First-principles data

According to N12, TaIrCoAl (space group R3m) has a net moment of 0.0 μB/atom.